Computed values

We ran harmonic transition-state theory on RPBE//rev-vdW-DF2 on the reaction NiCp(NO)* → Ni(Cp)* + NO* on Ni-terminated δ-Ni2Si(100) (axes b < a < c) precovered with 4.8 I per nm² (1.05 nm² cell) (remark: no saddle was found on the path; may be too fast, as any rise to the separated fragments isn't counted) and found that its decadic logarithm of the reactive sticking coefficient at 300 °C in the absence of blocking by the layer is -12.3.
When a surface O atom (bonded to 3 Hf, and to B of the adsorbate; 3.0 Å below the adsorbate-free surface's top heavy atom) beside intact adsorbed BCl3 on a-HfO2 (6.7 F/nm²) (coverage 0.84 per nm²) is calculated with HSE06 ΔSCF on r²SCAN+rVV10 geometries (remark: its lab check passed, but had no case like this; one small patch, and a learned potential made the glass; the surface is metastable, as it has a lower form), the O 1s core-level binding energy (CLBE, from the surface's pre-adsorption vacuum level, aligned to one measured peak) is 537.45 eV and the O 1s binding energy shift relative to the substrate peak is 1.82 eV.
We ran rev-vdW-DF2 on RuF5 adsorbed on Ru/Si-terminated CsCl-type RuSi(110) precovered with 7.2 CH3 per nm² (0.97 nm² cell) (remark: the surface itself rearranges; the layer rearranges into a higher form than its reference, and a lower one may exist) and found that its d(Ru_ads–Si_surf), shortest is 2.51 angstrom, its minimum Ru-Ru bond length between adsorbate and surface is 2.83 angstrom, its d(F_ads–Ru_surf), shortest is 2.14 angstrom, its d(F_ads–Si_surf), shortest is 1.77 angstrom and its d_max(Ru-F) within the adsorbate is 2.03 angstrom.
We ran DFT-r2SCAN on germanium dangling bond with two Ge neighbors and one O neighbor, near the interface between Ge(001) and GeO2 (0.9 Å into the Ge from interface 1, total charge 0, reaction: among the atoms of Ge-H + HCl, a step that breaks Ge-H and O-H and forms Ge-Cl and H-H) (remark: one path at one site in one model; not checked against measurements) and found that its initial-state energy relative to the isolated neutral passivated site and gas-phase HCl is 0.33 eV.